Computed values

InSb in P3m1, Re_In center, 1 in 18 by DFT (r2SCAN) (remark: doubtful: the moment doesn't fit the electron count, so bands are partly filled on this k-mesh) → calculated gap between the highest occupied and lowest unoccupied levels 0.000 eV
double perovskite Ca2FeOsO6 in P21/c, neutral F interstitial, 40-atom cell by mBEEF (remark: doubtful: the moment doesn't fit the electron count, so bands are partly filled on this k-mesh) → calculated gap between the highest occupied and lowest unoccupied levels 0.000 eV
α-WO3 in P4/ncc, Li_W center, 1 in 8 by PBE0 → calculated gap between the highest occupied and lowest unoccupied levels 0.000 eV, max. atomic spin moment m_s 0.637 μB
SnZnCu2Se4 in I-42m, Ti_Sn center, 1 in 5 by DFT-PBEsol → calculated gap between the highest occupied and lowest unoccupied levels 0.032 eV
Al2Ga2In3Sb7 in Cm, neutral V_Sb center (site 5 of 7), 42-atom cell by r²SCAN+rVV10 → calculated gap between the highest occupied and lowest unoccupied levels 0.000 eV
Sn3Sb4 in P-43m, neutral V_Sb center, 28-atom cell by DFT (r2SCAN) → calculated gap between the highest occupied and lowest unoccupied levels 0.000 eV
Ga3In3S2Se4 in P3m1, Cl_Se center (site 1 of 4), 1 in 12 by DD-RSH-CAM → calculated gap between the highest occupied and lowest unoccupied levels 0.000 eV
trigonal Se, Cu_Se center, 11.1% Cu by hybrid DFT (HSE06) → calculated gap between the highest occupied and lowest unoccupied levels 0.000 eV
GaRbBr6 in P1, S_Br center (site 3 of 6), 1 in 18 by DFT (r2SCAN) → calculated gap between the highest occupied and lowest unoccupied levels 1.318 eV
GaIn2BP4 in Pm, neutral Li_i center, 32-atom cell by RS-DDH (remark: doubtful: the k-mesh, or the interpolation on it, may be too coarse) → calculated gap between the highest occupied and lowest unoccupied levels 0.124 eV
wurtzite InAs in P63mc by LDA (VWN) → calculated gap between the highest occupied and lowest unoccupied levels 0.000 eV
Sr2CdAs2 in Cmc21, Sn substituting for As (6-fold site), 1 in 12 by PBE0 → calculated gap between the highest occupied and lowest unoccupied levels 0.958 eV, net spin magnetic moment per cell 1 μB, max. atomic spin moment m_s 0.285 μB
CuLaOTe in P4/nmm, neutral V_O center, 32-atom cell by DFT-PBEsol → calculated gap between the highest occupied and lowest unoccupied levels 0.379 eV
Ti2FeO5 in P-1, S_O center (next to 2 Fe and 2 Ti), 1 in 20 by CAM-B3LYP → calculated gap between the highest occupied and lowest unoccupied levels 4.903 eV, net spin magnetic moment per cell 0.000 μB, max. atomic spin moment m_s 3.534 μB
hexagonal Ga2S3 in P61, Ge substituting for Ga (site 2 of 2), 1 in 12 by DFT-PBEsol → calculated gap between the highest occupied and lowest unoccupied levels 0.000 eV
CoSe, Te_Se center in a sheet, 1 in 18 by hybrid DFT (HSE06) → calculated gap between the highest occupied and lowest unoccupied levels 0.000 eV